We ran HSE06 on the Mg-Gd-Ag compound Mg₂GdAg (space group I4/mmm, #139) (at 1.5 GPa) and found that its magnetic moment is 0.00 Bohr magnetons per atom.

When Ba₂UCuO₆ (barium uranium copper oxide) (space group I4/mmm, #139) is calculated with MS1, the magnetic moment is 0.10 Bohr magnetons per atom.

We ran PBEsol on NpAs (space group Fm-3m) and found that its magnetic moment is 1.88 Bohr magnetons per atom.

When Zn₂CrO₄ (zinc chromium oxide) (space group C2/c, #15) is calculated with PBEsol, the magnetic moment is 0.29 Bohr magnetons per atom.

When La₄VP₂Se (space group P2/m, #10) is calculated with AM05 (remark: not the ground state), the magnetic moment is 0.49 Bohr magnetons per atom.

We ran LDA on Ru₃Si (ruthenium silicide) (space group Fm-3m, #225) and found that its magnetic moment is 0.27 Bohr magnetons per atom.

We ran PBEsol on the Fe-Ir-Ni compound Fe₃Ir₂Ni₅ (space group P3m1, #156) and found that its magnetic moment is 0.92 Bohr magnetons per atom.

We ran PBEsol+SOC on Ca2LaRuO6 (space group P-1) and found that its magnetic moment is 0.30 Bohr magnetons per atom.

When the Ca-Fe-Rh compound Ca₂FeRh₃ (space group R-3m, #166) is calculated with PBEsol (remark: not the ground state), the magnetic moment is 0.00 Bohr magnetons per atom.

We ran WC on MnCoCdSi (space group P4mm) (+3.6% biaxial strain in the (100) plane) and found that its magnetic moment is 0.65 Bohr magnetons per atom.

We ran r2SCAN on the Nb-Ta-Co-Cu compound NbTa₃Co₇Cu (space group P3m1, #156) (+3% shear strain between [1-100] and [0001]) and found that its magnetic moment is 0.82 Bohr magnetons per atom.

We ran vdW-DF-C09 on PtCuF₆ (platinum copper fluoride) (space group R-3, #148) (at 4 GPa) (remark: doubtful: the cells may be in different spin or electronic states, so their differences needn't come from the stated change) and found that its magnetic moment is 0.12 Bohr magnetons per atom.

We ran optB88-vdW on Ca3FeNb2O9 (space group P-3m1) (at 12 GPa) and found that its magnetic moment is 0.00 Bohr magnetons per atom.

We ran r²SCAN+D3(BJ) on KOsOCl₄ (space group C2/m, #12) (+1.6% uniaxial strain along [010]) (remark: doubtful: the k-mesh, or the interpolation on it, may be too coarse) and found that its magnetic moment is 0.14 Bohr magnetons per atom.

When the V-Co compound VCo (space group Pm-3m, #221) (+3% uniaxial strain along [111]) is calculated with HSE03, the magnetic moment is 1.01 Bohr magnetons per atom.

We ran r2SCAN on Sc₂MnAgC (scandium manganese silver carbide) (space group P4/mmm, #123) and found that its magnetic moment is 0.00 Bohr magnetons per atom.